DFT results

Calculations on Ca2LuInTe4 in Cmmm with r²SCAN yield an enthalpy of formation of -1.48 eV per atom. With r²SCAN, we obtain for Li2RhH3 in Cmmm an enthalpy of formation of -0.37 eV per atom. With HSE06, we obtain for Bi2MnFeO6 in P1 an enthalpy of formation of -1.44 eV per atom. Calculations on ZrSe2S in P21/m with vdW-DF-cx yield an enthalpy of formation of -1.20 eV per atom. With r²SCAN, we obtain for MoCr2C in Cmcm an enthalpy of formation of 0.08 eV per atom. With r2SCAN+rVV10, we obtain for InAl4N5 in I-4 an enthalpy of formation of -1.33 eV per atom. Calculations on Hg3O(NO3)N in P3m1 with r2SCAN+D4 yield an enthalpy of formation of -0.14 eV per atom. Calculations on SrYBi3Nb2O11Te in P21 with r2SCANh yield an enthalpy of formation of -2.40 eV per atom. With HSE06, we obtain for Cu2CdSiS4 in P-42m an enthalpy of formation of -0.62 eV per atom. Calculations on MoO2Cl2 in C2/m with r²SCAN yield an enthalpy of formation of -1.63 eV per atom. In experiments on MoO2Cl2 (phase not stated), the formation enthalpy is -717 kJ/mol, or -1.49 eV/atom (298 K). Calculations on Na2Pt3Sb2O12 in P-1 with r2SCAN+rVV10 yield an enthalpy of formation of -1.22 eV per atom. With r²SCAN, we obtain for Fe3Ru3Al4Si6 in P-4n2 an enthalpy of formation of -0.47 eV per atom.